Compound; Space group; Method; Remark; Maximum zone-center phonon frequency (no LO-TO splitting) [1/cm]
AgMgVO4; Pnma; r²SCAN; without LO-TO splitting; 909